1. Sn2PbZnSeTe3 in Amm2, #38: HSE ΔE_mix vs. Amm2 Pb3ZnSeTe3 and Amm2 Sn3ZnSeTe3 -2.738 meV/atom